Simulation summary

BaBi [C2/m, No. 12] | r2SCAN+rVV10 | interband ε2 (3 eV) 14 | interband ε2 (5 eV) 5.9
Y₃BiSe₂ [P3̄m1, No. 164] | r2SCAN+rVV10 | interband ε2 (0.5 eV) 25 | interband ε2 (0.75 eV) 35 | interband ε2 (1 eV) 15 | interband ε2 (1.25 eV) 8.6 | interband ε2 (1.5 eV) 5.8 | interband ε2 (2 eV) 6.7
Ca₂In₃Ga [P3m1, No. 156] | DFT-r2SCAN | interband ε2 (0.5 eV) 9.0 | interband ε2 (0.75 eV) 8.7 | interband ε2 (1 eV) 9.2 | interband ε2 (1.25 eV) 18 | interband ε2 (1.5 eV) 24 | interband ε2 (2 eV) 59
Ag₄Au₅Zn [P4/mmm, No. 123] | DFT-r2SCAN | interband ε2 (0.5 eV) 46 | interband ε2 (0.75 eV) 20 | interband ε2 (1 eV) 14 | interband ε2 (1.25 eV) 12 | interband ε2 (1.5 eV) 5.6 | interband ε2 (2 eV) 2.1
Ni₉Zn₂Ge [P4/mmm, No. 123] | DFT-r2SCAN | interband ε2 (0.5 eV) 68 | interband ε2 (0.75 eV) 77 | interband ε2 (1 eV) 69 | interband ε2 (1.25 eV) 48 | interband ε2 (1.5 eV) 35 | interband ε2 (2 eV) 22
TiW2B2 [P4/mbm] | DFT-r2SCAN | interband ε2 (3 eV) 15 | interband ε2 (5 eV) 13
Sc₅IrPt₄ [P4/mmm, No. 123] | DFT-r2SCAN | interband ε2 (0.5 eV) 54 | interband ε2 (0.75 eV) 18 | interband ε2 (1 eV) 18 | interband ε2 (1.25 eV) 11 | interband ε2 (1.5 eV) 8.6 | interband ε2 (2 eV) 7.1
BaPt2Al5 [Immm] | DFT-r2SCAN | interband ε2 (3 eV) 11 | interband ε2 (5 eV) 6.8
Rb₃Sn₄Br₁₂ [Im3̄, No. 204] | r2SCAN+rVV10 | interband ε2 (3 eV) 4.8 | interband ε2 (5 eV) 3.7
CuAg₃Au₄ [I4/mmm, No. 139] | DFT-r2SCAN | interband ε2 (3 eV) 7.7 | interband ε2 (5 eV) 4.7
SrNiPdAs₂ [I4̄m2, No. 119] | DFT-r2SCAN | interband ε2 (3 eV) 7.8 | interband ε2 (5 eV) 7.1
Ti4GaAl5 [P4/m] | DFT-r2SCAN | interband ε2 (3 eV) 13 | interband ε2 (5 eV) 12
Ca₅Au₄Bi [P4/mmm, No. 123] | DFT-r2SCAN | interband ε2 (0.5 eV) 60 | interband ε2 (0.75 eV) 19 | interband ε2 (1 eV) 8.0 | interband ε2 (1.25 eV) 6.4 | interband ε2 (1.5 eV) 6.6 | interband ε2 (2 eV) 6.5
SrHfRh₂ [P4/mmm, No. 123] | DFT-r2SCAN | interband ε2 (3 eV) 8.5 | interband ε2 (5 eV) 9.9
Rh₄Pd₅Si₄ [I4/m, No. 87] | DFT-r2SCAN | interband ε2 (0.5 eV) 92 | interband ε2 (0.75 eV) 61 | interband ε2 (1 eV) 38 | interband ε2 (1.25 eV) 29 | interband ε2 (1.5 eV) 24 | interband ε2 (2 eV) 19
YHfPd₄Al₂ [P6̄m2, No. 187] | DFT-r2SCAN | interband ε2 (0.5 eV) 80 | interband ε2 (0.75 eV) 34 | interband ε2 (1 eV) 21 | interband ε2 (1.25 eV) 15 | interband ε2 (1.5 eV) 11 | interband ε2 (2 eV) 8.3
Y₂NiIrZn [Imm2, No. 44] | DFT-r2SCAN | interband ε2 (0.5 eV) 62 | interband ε2 (0.75 eV) 46 | interband ε2 (1 eV) 31 | interband ε2 (1.25 eV) 24 | interband ε2 (1.5 eV) 20 | interband ε2 (2 eV) 16
Ca₈Pt₂Ga [C2/m, No. 12] | DFT-r2SCAN | interband ε2 (0.5 eV) 52 | interband ε2 (0.75 eV) 37 | interband ε2 (1 eV) 33 | interband ε2 (1.25 eV) 26 | interband ε2 (1.5 eV) 21 | interband ε2 (2 eV) 10
LaPdZn₂In [Imm2, No. 44] | DFT-r2SCAN | interband ε2 (0.5 eV) 91 | interband ε2 (0.75 eV) 49 | interband ε2 (1 eV) 36 | interband ε2 (1.25 eV) 25 | interband ε2 (1.5 eV) 15 | interband ε2 (2 eV) 12
Sr₃Mg₂Sb₄ [C2/m, No. 12] | r2SCAN+rVV10 | interband ε2 (3 eV) 14 | interband ε2 (5 eV) 8.8
V₁₂Co₃Ni [Pmmm, No. 47] | DFT-r2SCAN | interband ε2 (0.5 eV) 112 | interband ε2 (0.75 eV) 78 | interband ε2 (1 eV) 66 | interband ε2 (1.25 eV) 63 | interband ε2 (1.5 eV) 61 | interband ε2 (2 eV) 41
La₂Ni₃CuSn₄ [P4̄m2, No. 115] | DFT-r2SCAN | interband ε2 (0.5 eV) 52 | interband ε2 (0.75 eV) 28 | interband ε2 (1 eV) 20 | interband ε2 (1.25 eV) 16 | interband ε2 (1.5 eV) 15 | interband ε2 (2 eV) 13
V₆MoFe [Cmmm, No. 65] | DFT-r2SCAN | interband ε2 (3 eV) 23 | interband ε2 (5 eV) 10
VRuPt₂ [P4/mmm, No. 123] | DFT-r2SCAN | interband ε2 (3 eV) 24 | interband ε2 (5 eV) 6.9
Mn₂C [P3̄1m, No. 162] | DFT-r2SCAN | interband ε2 (3 eV) 13 | interband ε2 (5 eV) 9.1
SrYPt₄ [F4̄3m, No. 216] | DFT-r2SCAN | interband ε2 (3 eV) 13 | interband ε2 (5 eV) 5.1
VWMo2 [P4/mmm] | DFT-r2SCAN | interband ε2 (3 eV) 20 | interband ε2 (5 eV) 20
dinickel silicide (Ni₂Si) [Cmcm, No. 63] | DFT-r2SCAN | interband ε2 (0.5 eV) 70 | interband ε2 (0.75 eV) 57 | interband ε2 (1 eV) 35 | interband ε2 (1.25 eV) 32 | interband ε2 (1.5 eV) 25 | interband ε2 (2 eV) 17
Cu5Au [Amm2] | DFT-r2SCAN | interband ε2 (0.5 eV) 68 | interband ε2 (0.75 eV) 18 | interband ε2 (1 eV) 6.6 | interband ε2 (1.25 eV) 4.1 | interband ε2 (1.5 eV) 5.7 | interband ε2 (2 eV) 13
Ti₄GaSnC₂ [P6̄m2, No. 187] | DFT-r2SCAN | interband ε2 (0.5 eV) 32 | interband ε2 (0.75 eV) 34 | interband ε2 (1 eV) 31 | interband ε2 (1.25 eV) 26 | interband ε2 (1.5 eV) 23 | interband ε2 (2 eV) 20
Ac₂AgIn₃ [Cm, No. 8] | DFT-r2SCAN | interband ε2 (3 eV) 17 | interband ε2 (5 eV) 4.7
Cu2Au5Zn [I4/mmm] | DFT-r2SCAN | interband ε2 (3 eV) 8.4 | interband ε2 (5 eV) 5.0